First-principles data

scalar-relativistic CCSD(T) gives the isolated neutral B–W diatomic system (lowest state found, impact parameter b = 0, vs. E_cm) (remark: not checked against measurements; lacks spin-orbit coupling, which matters here) a classical turning point at 1 eV of 1.464 Å, a classical turning point at 3 eV of 1.392 Å, a classical turning point at 10 eV of 1.248 Å, a classical turning point at 30 eV of 1.053 Å, a classical turning point at 100 eV of 0.820 Å and a classical turning point at 300 eV of 0.614 Å.
scalar-relativistic ωB97M-V gives the isolated neutral Cl–Ru diatomic system (lowest state found, impact parameter b = 0, vs. E_cm) (remark: not checked against measurements) a classical turning point at 1000 eV of 0.553 Å and a classical turning point at 3000 eV of 0.379 Å.
scalar-relativistic CCSD(T) predicts that the isolated neutral Cr–Ni diatomic system (lowest state found, impact parameter b = 0, vs. E_cm) (remark: not checked against measurements; less sure, as one determinant describes the pair poorly) has a classical turning point at 1 eV of 1.677 Å, a classical turning point at 3 eV of 1.549 Å and a classical turning point at 10 eV of 1.354 Å.
scalar-relativistic r²SCAN gives the isolated neutral Mn–Cs diatomic system (lowest state found, impact parameter b = 0, vs. E_cm) (remark: not checked against measurements) a classical turning point at 1 eV of 2.419 Å, a classical turning point at 3 eV of 2.051 Å, a classical turning point at 10 eV of 1.700 Å, a classical turning point at 30 eV of 1.412 Å, a classical turning point at 100 eV of 1.112 Å and a classical turning point at 300 eV of 0.868 Å.
scalar-relativistic Hartree-Fock predicts that the isolated neutral N–Sc diatomic system (lowest state found, impact parameter b = 0, vs. E_cm) (remark: not checked against measurements) has a classical turning point at 3 eV of 1.372 Å, a classical turning point at 10 eV of 1.158 Å, a classical turning point at 30 eV of 0.948 Å, a classical turning point at 100 eV of 0.735 Å, a classical turning point at 1000 eV of 0.3423 Å and a classical turning point at 3000 eV of 0.2092 Å.
scalar-relativistic r²SCAN gives the isolated neutral C–Ti diatomic system (lowest state found, impact parameter b = 0, vs. E_cm) (remark: not checked against measurements) a classical turning point at 1000 eV of 0.3261 Å and a classical turning point at 3000 eV of 0.1984 Å.
scalar-relativistic PBE0 gives the isolated neutral Xe–Au diatomic system (lowest state found, impact parameter b = 0, vs. E_cm) (remark: not checked against measurements) a classical turning point at 1000 eV of 0.778 Å and a classical turning point at 3000 eV of 0.572 Å.
scalar-relativistic MP2 predicts that the isolated neutral Ni–Y diatomic system (lowest state found, impact parameter b = 0, vs. E_cm) (remark: not checked against measurements; less sure, as one determinant describes the pair poorly; far from CCSD(T), as second order isn't enough) has a classical turning point at 30 eV of 1.225 Å.
scalar-relativistic r²SCAN gives the isolated neutral Ag–I diatomic system (lowest state found, impact parameter b = 0, vs. E_cm) (remark: not checked against measurements) a classical turning point at 1 eV of 1.970 Å, a classical turning point at 3 eV of 1.885 Å, a classical turning point at 10 eV of 1.711 Å, a classical turning point at 30 eV of 1.493 Å, a classical turning point at 100 eV of 1.227 Å and a classical turning point at 300 eV of 0.987 Å.
scalar-relativistic MP2 gives an isolated pair of neutral Cl and Sn atoms (lowest electronic state found, head-on collision, by centre-of-mass energy) (remark: not checked against measurements; less sure, as one determinant describes the pair poorly) a classical turning point at 1000 eV of 0.583 Å.
scalar-relativistic CCSD(T) predicts that the isolated neutral Na–V diatomic system (lowest state found, impact parameter b = 0, vs. E_cm) (remark: not checked against measurements; less sure, as one determinant describes the pair poorly) has a classical turning point at 1 eV of 1.989 Å and a classical turning point at 3 eV of 1.731 Å.
scalar-relativistic CCSD(T) predicts that the isolated neutral Nb–In diatomic system (lowest state found, impact parameter b = 0, vs. E_cm) (remark: not checked against measurements; less sure, as one determinant describes the pair poorly) has a classical turning point at 10 eV of 1.772 Å.